We ran r2SCAN on RbCrUO6(OH)·H2O (P21/c) and found that its nearest neighbours (O–H) is 0.97 Å, its nearest neighbours (Cr–O) is 1.60 Å, its nearest neighbours (U–O) is 1.79 Å and its nearest neighbours (Rb–O) is 2.93 Å.
We ran r2SCAN on Mg$_{2}$Cu$_{3}$ (#64) and found that its nearest neighbours (Cu–Cu) is 2.38 Å and its nearest neighbours (Mg–Cu) is 2.68 Å.
When Li$_{4}$HI$_{5}$ (#8) is calculated with r²SCAN+rVV10, the nearest neighbours (H–I) is 1.63 Å and the nearest neighbours (Li–I) is 2.72 Å.
When barium iridate (#186) is calculated with r2SCAN, the nearest neighbours (Ir–O) is 2.02 Å and the nearest neighbours (Ba–O) is 2.85 Å.
We ran r2SCAN on K2GeO2S (C2/m) and found that its nearest neighbours (Ge–O) is 1.71 Å, its nearest neighbours (Ge–S) is 2.15 Å and its nearest neighbours (K–O) is 2.70 Å.
We ran r2SCAN on La$_{3}$RhPd (#2) and found that its nearest neighbours (La–Rh) is 2.72 Å and its nearest neighbours (Pd–Pd) is 2.89 Å.
We ran r2SCAN on Pd$_{2}$Pt$_{3}$Cu$_{2}$ (#12) and found that its nearest neighbours (Cu–Cu) is 2.36 Å, its nearest neighbours (Pt–Cu) is 2.56 Å and its nearest neighbours (Pd–Cu) is 2.70 Å.
When Cr$_{2}$UVO$_{8}$ (#65) is calculated with r²SCAN+U, the nearest neighbours (V–O) is 1.90 Å, the nearest neighbours (Cr–O) is 1.97 Å and the nearest neighbours (U–O) is 2.03 Å.
When Y6Ni2Ga (Immm) is calculated with r2SCAN, the nearest neighbours (Ni–Ni) is 2.34 Å, the nearest neighbours (Y–Ni) is 2.74 Å and the nearest neighbours (Y–Ga) is 3.00 Å.
We ran r²SCAN+U on RaMn$_{2}$O(PO$_{4}$)$_{2}$ (#5) and found that its nearest neighbours (P–O) is 1.53 Å, its nearest neighbours (Mn–O) is 1.83 Å and its nearest neighbours (Ra–O) is 2.86 Å.
When Ca$_{2}$RuNbO$_{6}$ (#11) is calculated with r2SCAN, the nearest neighbours (Nb–O) is 1.97 Å, the nearest neighbours (Ru–O) is 2.01 Å and the nearest neighbours (Ca–O) is 2.33 Å.
When C$_{13}$H$_{10}$BrN$_{5}$O$_{8}$ (#1) is calculated with r²SCAN+rVV10, the nearest neighbours (H–N) is 1.02 Å, the nearest neighbours (C–H) is 1.08 Å, the nearest neighbours (O–N) is 1.23 Å, the nearest neighbours (C–O) is 1.24 Å, the nearest neighbours (C–C) is 1.37 Å and the nearest neighbours (C–Br) is 1.88 Å.